- monoclinic P2 Si1 (space group C2): r²SCAN+rVV10 net magnetic moment μ 0.0 μB per atom
- tetragonal Ge2 Ho1 Pt2 (space group P4/nmm): PBE (remark: 4f moments left out) net magnetic moment μ 0.0 μB per atom
- MgVO2 (space group I41/amd): r²SCAN+U net magnetic moment μ 0.0 μB per atom
- CsSrBr3 (space group Pnma): PBE net magnetic moment μ 0.0 μB per atom
- tetragonal As1 Cs1 Sr1 (space group P4/nmm): r2SCAN net magnetic moment μ 0.0 μB per atom
- SnBrCl (space group Cm): r²SCAN+rVV10 net magnetic moment μ 0.0 μB per atom
- tetragonal Na1 O2 Sb1 (space group I$\bar{4}$): PBE net magnetic moment μ 0.0 μB per atom
- triclinic (C$_2$H$_3$NCl$_2$)(C$_3$N$_3$Cl$_3$)(Cl$_2$) (space group P1): r²SCAN+D4 net magnetic moment μ 0.0 μB per atom
- BaPr2NiO5 (space group Immm): r2SCAN (remark: 4f moments left out) net magnetic moment μ 0.0 μB per atom
- tetragonal As2 Cu1 Y1 (space group P4/nmm): PBE net magnetic moment μ 0.0 μB per atom
- tetragonal Ga1 Li2 Mo5 (space group I4/mmm): PBE net magnetic moment μ 0.0 μB per atom
- tetragonal Ag1 Ta1 Te4 Tl2 (space group I$\bar{4}$2m): r²SCAN+rVV10 net magnetic moment μ 0.0 μB per atom
- BaAg2Se2 (space group P-3m1): r²SCAN+rVV10 net magnetic moment μ 0.0 μB per atom
- YNi2Zn2 (space group I4/mmm): r2SCAN net magnetic moment μ 0.0 μB per atom
- rhombohedral K1 La1 Te2 (space group R$\bar{3}$m): r²SCAN+rVV10 net magnetic moment μ 0.0 μB per atom
- monoclinic O6 Pb1 Se1 Si1 Sr1 (space group Cm): r2SCAN net magnetic moment μ 0.0 μB per atom